DFT results

We ran GGA-PBEsol on YScCTe in P$\bar{3}$m1, no. 164 and found that its lowest optical phonon at the zone centre (negative if imaginary) is 76.43 cm⁻¹, its resistivity from phonons at 300 K (in the basal plane) is 40.34 μΩ cm, its resistivity from phonons at 300 K (along c) is 251.3 μΩ cm, its electron-phonon coupling constant λ is 0.306 and its electrons' mean free path at 300 K is 5.868 nm.
When B$_4$P$_3$Sb in P3m1, no. 156 (+0.5% uniaxial strain parallel to [1$\bar{1}$00]) is calculated with GGA-PBEsol (remark: without LO-TO splitting), the top optical phonon is 789 cm⁻¹.